crystal  symmetry  system  functional  remark  result
Ni$_{4}$Ti$_{3}$  R-3  [11-20], [1-100] shear strain component = +1.12%  r²SCAN  -  average distance from each atom to its closest neighbor 2.431 Å; shortest Ti nearest-neighbour distance 2.420 Å; maximum first-shell Ti–neighbour separation r$_{max}$ 2.910 Å
Be$_{3}$HgS$_{3}$Se  P3m1  -  GGA-PBE  -  softest optical mode frequency at q = 0 (negative if unstable) 22.67 cm⁻¹
Ba2CeTiO6  P4/mmm  -  MACE-MPA-0 (machine-learned potential)  -  V/N 15.4 Å³/atom
TaNb3Sb4  Pmm2  -  PET-OMAD-S (machine-learned potential)  -  polycrystalline shear modulus in the Voigt-Reuss-Hill approximation 63.49 GPa; polycrystalline Young's modulus (Hill) 164.9 GPa; Poisson's ratio (Voigt–Reuss–Hill average) 0.298; longitudinal sound velocity v$_{l}$ (polycrystalline) 4.829 km s⁻¹; polycrystalline transverse sound velocity 2.589 km s⁻¹; θ$_{D}$^el 313.3 K
PtPb2  P31m  -  LDA  -  density of states within about 0.4 eV of the Fermi energy 0.525 states/eV per atom
AlFeCsF$_{6}$  Imma  -  PBE+U  -  formation energy from the elements -3.34 eV atom⁻¹
BiAlMg$_{10}$  C2  -  SevenNet-0 (machine-learned potential)  -  incompressibility 39 GPa
ZrWSe4  -  sheet  GGA-PBEsol  doubtful  density of states within about 0.2 eV of the Fermi energy 0.547 states/eV per atom
hexagonal TaB$_{2}$  -  biaxial ε$_{∥}$ = +1.5%, (0001) plane  PET-OMat-S (machine-learned potential)  without LO-TO splitting  highest optical phonon frequency at Γ 722 cm⁻¹
TaAgO$_{3}$  R-3c  -  GGA-PBEsol  without LO-TO splitting  highest optical phonon frequency at Γ 904 cm⁻¹
Co$_{3}$Fe$_{4}$Mn  Cmm2  biaxial ε$_{∥}$ = +0.75%, (001) plane  MEAM (force field)  -  strain energy 1.310 meV per atom; mean biaxial stress (tension positive) 2.391 GPa
Pb3Zr2TiO9  Pm  +2% biaxial strain in the (001) plane  SevenNet-0+D3(BJ) (machine-learned potential)  doubtful  V/N 14.6 Å³/atom
BiAl3O6  Cm  -  LDA  -  computed E$_{gap}$ 1.45 eV
CdZrH$_{3}$  Cmcm  -  SevenNet-l3i5 (machine-learned potential)  -  polycrystalline shear modulus in the Voigt-Reuss-Hill approximation 20.73 GPa; polycrystalline Young's modulus (Hill) 55.93 GPa
ReMoS$_{4}$  -  isolated sheet  SevenNet-0 (machine-learned potential)  -  formation energy from the elements -0.66 eV atom⁻¹
Cs2BrCl  P4/mmm  -  optB88-vdW  -  formation energy from the elements -2.18 eV atom⁻¹
fluorite-type CoSi2  Fm-3m  +2.4% uniaxial strain along [111], other dimensions held  CHGNet 0.3.0 (machine-learned potential)  without LO-TO splitting  highest optical phonon frequency at Γ 247 cm⁻¹
Mo$_{3}$WS$_{6}$Se$_{2}$  P3m1  biaxial ε$_{∥}$ = +3%, (0001) plane  r²SCAN  doubtful: so small a gap may close between the k-points  computed E$_{gap}$ 0.02 eV
Zn$_{2}$Hg$_{3}$Cd$_{3}$Se$_{8}$  Cmm2  -  HSE  -  computed E$_{gap}$ 1.05 eV
HInO$_{2}$  Pmn2$_{1}$  biaxial ε$_{∥}$ = -1.2%, (001) plane  GGA-PBE  -  maximum first-shell H–neighbour separation r$_{max}$ 1.048 Å; strain perpendicular to the (001) plane 0.978 %
Nb$_{2}$CN  P-3m1  biaxial ε$_{∥}$ = -1%, (0001) plane  GGA-PBEsol  -  density of states within about 0.2 eV of the Fermi energy 0.391 states/eV per atom; strain energy 4.623 meV per atom; mean biaxial stress (tension positive) -6.935 GPa
L12 TiCo3  Pm-3m  -  r²SCAN  doubtful  magnetization M 0.69 μB per atom
VScH$_{2}$  Pmmm  -  GGA-PBE  -  density of states within about 0.2 eV of the Fermi energy 0.592 states/eV per atom
IrRuGe  P6$_{3}$/mmc  -  GGA-PBE  -  density of states within about 0.2 eV of the Fermi energy 0.661 states/eV per atom